First-principles data

According to r2SCAN+D3(BJ)-ATM, Mg_Ca in SrCa2As2 (P-3m1) (substituted fraction x = 1/12) has an energy of substitution of 0.8 eV.